Calculated properties

- nitrogen substituting for silicon with added hydrogen close to the interface between Si₃N₄ and Si(001), d_int = 9.0 Å (in Si, from interface #2): r2SCAN meta-GGA (remark: one site in one model; one charge is only metastable; the passivant doesn't stay bonded at the defect; the same calculation in HSE06 missed its lab check) transition level above valence band of Si (+1/0) -0.55 eV
- O interstitial near the Si(001) interface with HfO₂, interface 2, lower Si (001) face/HfO₂, 0.9 Å on the Si side, 2 Si coordination for charge 0, 2 Si coordination for charge -2: HSE06 hybrid DFT (remark: one site in one model; one charge is only metastable; its rebonding leaves an atom further out short of a bond; this method missed its lab check) transition level above valence band of Si (0/-1) 3.52 eV, transition level below conduction band of Si (0/-1) -2.39 eV, transition level above valence band of amorphous HfO2 (0/-1) 6.38 eV, transition level below conduction band of amorphous HfO2 (0/-1) -0.82 eV
- regular Si-Si bond with added Cl near the interface of nitrided SiO₂ on Si(001), d_int = 1.2 Å (in Si, from interface #1): r2SCAN meta-GGA (remark: one site in one model; a metastable level in HSE06; the defect moves or rebonds away from this site; the same calculation in HSE06 missed its lab check) transition level above valence band of Si (+1/0) 0.45 eV, transition level above valence band of Si (0/-1) 0.01 eV
- regular Si-Si bond with added H and F near the interface of Si4O5N2 on Si(001), d_int = 1.0 Å (in Si, from interface #1): r2SCAN meta-GGA (remark: one site in one model; one charge is only metastable; its rebonding leaves an atom further out short of a bond; the defect moves or rebonds away from this site; the same calculation in HSE06 missed its lab check) transition level above valence band of Si (+1/0) -0.80 eV
- O vacancy with 2 N in place of 2 O beside it near the interface of Al2O3 on Si(001), interface 1 (upper Si(001) against Al₂O₃) + 0.2 Å into a-Al₂O₃: HISS (remark: one site in one model; its rebonding leaves an atom further out short of a bond; the same calculation in HSE06 missed its lab check) transition level above valence band of Si (+2/+1) 0.16 eV
- H-decorated V_O near the interface of Hf₀.₅Zr₀.₅O₂/SiO₂/Si(001), 0.1 Å into the amorphous SiO2 from interface 2, the first interface of SiO2 with Hf0.5Zr0.5O2: HSE06 hybrid DFT (remark: one site in one model; one charge is only metastable; the passivant doesn't stay bonded at the defect; its depth differs with its charge; this method missed its lab check) transition level above valence band of Si (+3/+1) -0.44 eV, transition level above valence band of Si (+2/+1) -1.58 eV
- interstitial Cl near the interface of HfO2/SiO2 on Si(001) (model 2), 1.7 Å into the amorphous SiO2 from interface 4, the lower (001) face of Si against SiO2, bonded to 1 Si at charge +1, bonded to 1 Hf + 1 Si at charge -1: HSE06 hybrid DFT (remark: one site in one model; its rebonding leaves an atom further out short of a bond; its depth differs with its charge; this method missed its lab check) transition level above valence band of Si (0/-1) 0.80 eV, transition level below conduction band of Si (0/-1) 0.32 eV, transition level above valence band of amorphous HfO2 (0/-1) 3.55 eV, transition level below conduction band of amorphous HfO2 (0/-1) 2.00 eV, transition level above valence band of amorphous SiO2 (0/-1) 4.49 eV, transition level below conduction band of amorphous SiO2 (0/-1) 2.98 eV
- an O vacancy near the interface of ZrO2/SiO2 on Si(001), 0.8 Å into the amorphous SiO2 from interface 3, the second interface of SiO2 with ZrO2, at a site bonded to 1 Si + 2 Zr: HSE06 hybrid DFT (remark: one site in one model; a metastable level; a nearby site is lower; a lower state of another sort isn't counted; this method missed its lab check) transition level above valence band of Si (+1/0) 0.34 eV, transition level below conduction band of Si (+1/0) 0.79 eV, transition level above valence band of amorphous ZrO2 (+1/0) 3.63 eV, transition level below conduction band of amorphous ZrO2 (+1/0) 1.43 eV, transition level above valence band of amorphous SiO2 (+1/0) 4.17 eV, transition level below conduction band of amorphous SiO2 (+1/0) 3.30 eV
- N vacancy near the Si₂N₂O-on-Si(001) interface after O addition to the defect, d_int = 0.2 Å (in Si, from interface #1): TASK (remark: one site in one model; the same calculation in HSE06 missed its lab check) transition level above valence band of Si (+1/0) 0.55 eV